Simulation summary

Formula & Symmetry & System & Theory & Initial shear modulus [GPa] \\
\hline
ZnO (zinc oxide) & P6$_{3}$mc & B4 structure, fully relaxed (pure) shear in the (0001)[2-1-10] system & DFT (r2SCAN) & 39 \\
Mo (molybdenum) & Im-3m & sheared along [100] on (001), cell otherwise free to relax & DFT (r2SCAN) & 101 \\